formula  space group  case  theory  remark  result
Ag2CdSiTeS3  Cm  Ge substituting for Te  r2SCAN, against HSE06's band edges  -  acceptor ionization energy 1.10 eV; deepest defect transition level, from the nearer of the VBM and CBM 0.39 eV; photon energy ħω_max at the maximum of the defect emission band 0.78 eV; classical capture barrier 0.47 eV
CuNiS2  R3m  -  r2SCAN+rVV10  -  ρ_calc 5.09 g/cm^3; decomposition energy ΔEd (compound minus competing phases) 41 meV/atom; cohesive energy 4.16 eV/atom; Fermi-level density of states 0.51 per eV per atom
AgMg2GaS4  Pmn21  -  r²SCAN  -  E_f -1.14 eV/atom
Y3GaO6  Cmc21  (110) surface  r²SCAN  -  surface energy per unit area 1.12 J/m^2
Sr4Zr4O11  Pm  -  r2SCANh  -  theoretical band gap Eg 0.73 eV
KDyTiO4  Pbcm  -  HSE06  4f levels left out  theoretical Eg^dir 4.03 eV; theoretical Eg (with SOC) 4.03 eV
Dy2FeN3  Immm  interstitial C  r²SCAN  4f moments left out  V(host + one C atom) − V(host) 12.1 Å3; M_tot(host cell + one C atom) − M_tot(host cell) 0.21 μ_B
KGdSiS4  P21/m  -  r²SCAN  -  ρ_calc 3.36 g/cm^3; decomposition energy ΔEd (compound minus competing phases) 8 meV/atom; cohesive energy 4.68 eV/atom